Simulation summary

Formula; Space group; Case; Functional; Remark; Result
Hf3Al4C6; R-3m; (10-17) surface plane, Al termination above C and C; r2SCAN meta-GGA; -; work function 4.04 eV
Li3SmSb2; P-3m1; point defect Zr_Sm, Δμ at the growth limit of lowest defect ΔHf; r2SCAN with HSE06 band edges; further charges may be stable; formation energy with Fermi level at valence band top (charge +1) 0.59 eV
HfZrO4; Pc; (F_O + Ti_Hf) complex, alloy in an ordered configuration; HSE06 hybrid DFT; -; "binding energy (positive if they attract) (Fermi level at mid-gap) 0.16 eV; binding energy (positive if they attract) (Fermi level at the conduction band's bottom) 0.18 eV; binding energy (positive if they attract) (between neutral defects) 2.06 eV"
MgCd3Te4; P-43m; point defect V_Te, Δμ at the growth limit of lowest defect ΔHf; r2SCAN+rVV10 with HSE06 band edges; further charges may be stable; "formation energy with Fermi level at valence band top (charge +2) 0.13 eV; formation energy with Fermi level at valence band top (charge +1) 1.59 eV; formation energy with Fermi level at valence band top (charge 0) 2.08 eV; formation energy with Fermi level at valence band top (charge -1) 3.85 eV; formation energy with Fermi level at valence band top (charge -2) 5.62 eV; formation energy with Fermi level at valence band top (charge -3) 8.55 eV"
bixbyite In2O3; -; point defect K_In, 8a site (0, 0, 0), most favorable growth conditions for the defect; r2SCAN with HSE06 band edges; -; "formation energy with Fermi level at valence band top (charge 0) 5.09 eV; formation energy with Fermi level at valence band top (charge -1) 5.99 eV; formation energy with Fermi level at valence band top (charge -2) 7.44 eV"
Ca5P8; C2/m; point defect Se_P, 4i site, fractional coordinates 0.28, 0, 0.74, growth regime where this defect forms most readily; r2SCAN with HSE06 band edges; -; "formation energy with Fermi level at valence band top (charge +1) 0.06 eV; formation energy with Fermi level at valence band top (charge -1) 2.84 eV"
MoNi4; I4/m; (101) surface, ending in Ni over Ni and Mo; r2SCAN meta-GGA; -; surface energy 2.98 J/m2
B1 TaC; -; dilute point defect Ca_Ta; r2SCAN meta-GGA; with a chemical potential of -1.38 eV for the replaced atom; heat of solution from its element 0.17 eV
CdBe2Se3; Fdd2; point defect Li_Be, 8a site (0, 0, 0.5), most favorable growth conditions for the defect; r2SCAN with HSE06 band edges; further charges may be stable; "formation energy with Fermi level at valence band top (charge 0) 0.59 eV; formation energy with Fermi level at valence band top (charge -1) 0.96 eV"
HgPSe2S; P-1; -; r2SCAN+rVV10; -; volume 25.6 Å³/atom
α-quartz SiO2; P3221; Hf on Si's site next to interstitial F; HSE06 hybrid DFT; "Hf_Si–F_i can rearrange into a lower defect; F_i can rearrange into a lower defect"; "binding energy (positive if they attract) (Fermi level at mid-gap) 0.96 eV; binding energy (positive if they attract) (Fermi level at the conduction band's bottom) 0.96 eV"
NdIr2Si2; I4/mmm; neutral Nd vacancy, Nd-rich; r2SCAN meta-GGA; -; "unrelaxed formation energy 4.43 eV; change of net moment without 4f moments 0.0 μB"